With hybrid DFT (HSE06), we obtain for ordered In0.75Al0.25P in I-42m a total magnetic moment per atom of 0.00 Bohr magnetons per atom.

Calculations on SrK6Cl8 in Fm-3m with hybrid DFT (HSE06) yield a total magnetic moment per atom of 0.00 Bohr magnetons per atom.

Calculations on lithium ruthenate in C2/m with DFT (r2SCAN) (remark: the magnetic order is undecided) yield a total magnetic moment per atom of 0.00 Bohr magnetons per atom.

Calculations on InPd5Te in P4/mmm with DFT (r2SCAN) yield a total magnetic moment per atom of 0.00 Bohr magnetons per atom.

With DFT (r2SCAN), we obtain for InNi2Ca2 in C2/c a total magnetic moment per atom of 0.00 Bohr magnetons per atom.

Calculations on Fe5SiO8 in P21/c with r2SCAN+U yield a total magnetic moment per atom of 0.00 Bohr magnetons per atom.

Calculations on NbLaBa2O6 in C2/m with DFT (r2SCAN) yield a total magnetic moment per atom of 0.00 Bohr magnetons per atom.

With DFT (r2SCAN), we obtain for ordered Ta2.5Nb2.5Mo in P4/mmm a total magnetic moment per atom of 0.00 Bohr magnetons per atom.

Calculations on Ni2PuGe2 in P4/nmm with DFT (r2SCAN) yield a total magnetic moment per atom of 0.00 Bohr magnetons per atom.

Calculations on ZrNi2Ge in P21/c with DFT (r2SCAN) yield a total magnetic moment per atom of 0.00 Bohr magnetons per atom.

Calculations on Nd3NS3 in Pnma with r2SCAN+rVV10 (remark: 4f moments left out) yield a total magnetic moment per atom of 0.00 Bohr magnetons per atom.

With r2SCAN+rVV10, we obtain for TlScS2O8 in P-3m1 a total magnetic moment per atom of 0.00 Bohr magnetons per atom.